When 1L-GeS/TiSe2 is calculated with r2SCAN+rVV10 with HSE06 band edges (remark: this method failed a lab check: a barrier's change between two contacts, against spectra), the n-type SBH is 2.061 eV and the p-type SBH is 0.338 eV.

When the Si(110)/Nb3Se4 interface is calculated with r2SCAN with HSE06 band edges (remark: this method failed its lab check), the n-type SBH is 0.07 eV and the p-type SBH is 1.05 eV.

We ran r2SCAN+rVV10 with HSE06 band edges on I4/mmm TiAl3(112) on I4/mmm Ba4As2O(001) (remark: this method failed a lab check: a barrier's change between two metals on one substrate) and found that its n-type SBH is 0.11 eV and its p-type SBH is 1.02 eV.

We ran r2SCAN+rVV10 with HSE06 band edges on TiO2-terminated SrTiO3(001) (cubic perovskite type) covered by Mo(110) and found that its n-type SBH is 0.18 eV.